Calculated properties

formula & symmetry & system & theory & remark & base-10 logarithm of the number of vacancies per host atom needed to bind half of the chlorine atoms at 100 °C & base-10 logarithm of the number of vacancies per host atom needed to bind half of the chlorine atoms at 400 °C & base-10 logarithm of the number of vacancies per host atom needed to bind half of the chlorine atoms at 800 °C \\
\hline
scandium trialuminide (Al3Sc) & Pm-3m & Cl at a vacancy trap on the Al sublattice & PBEsol on rescaled r2SCAN geometries & not checked against measurements & -48.3 & -27.1 & -17.3 \\
RuAl & Pm-3m & Cl trapped at a vacancy of Ru & DFT (r2SCAN) & not checked against measurements & -49.8 & -28.5 & -18.6 \\
CoAl & Pm-3m & Cl trapped at a vacancy of Co & PBEsol on rescaled r2SCAN geometries & not checked against measurements; run without spin, though r2SCAN would give the crystal moments; the small cell strains the interstitial, raising its energy & -51.8 & -29.2 & -18.7 \\
tantalum(IV) carbide (TaC) & Fm-3m & Cl at a vacancy trap on the C sublattice & r2SCAN+rVV10 on rescaled r2SCAN geometries & not checked against measurements; the small cell strains the interstitial, raising its energy & -75.1 & -41.3 & -25.6 \\
NiAl & Pm-3m & Cl trapped at a vacancy of Ni & RPBE on rescaled r2SCAN geometries & not checked against measurements; the small cell strains the interstitial, raising its energy & -39.8 & -22.3 & -14.3 \\
platinum dialuminide (PtAl2) & Fm-3m & Cl at a vacancy trap on the Pt sublattice & PBEsol on rescaled r2SCAN geometries & not checked against measurements; a lower, broken-up form of the interstitial isn't counted & -49.5 & -27.2 & -16.8 \\
IrAl & Pm-3m & Cl trapped at a vacancy of Ir & DFT (r2SCAN) & not checked against measurements; the real crystal is probably full of vacancies, unlike this ideal one; the small cell strains the interstitial, raising its energy & -63.8 & -35.8 & -22.8 \\
molybdenum (Mo) & Im-3m & Cl bound to a monovacancy & r2SCAN+rVV10 on rescaled r2SCAN geometries & not checked against measurements & -85.8 & -47.9 & -30.3 \\
Ru2Al3 & I4/mmm & Cl trapped at a vacancy of Ru & RPBE on rescaled r2SCAN geometries & not checked against measurements & -38.0 & -21.3 & -13.6 \\